Calculated properties

Crystal	Symmetry	System	Method	Atomic volume [Å3/atom]
magnesium hexafluorotitanate (MgTiF₆)	Fm3̄m	spin-unpolarized	PBE0	14.3
TiPd2Cu	I4/mmm	-	r²SCAN	14.1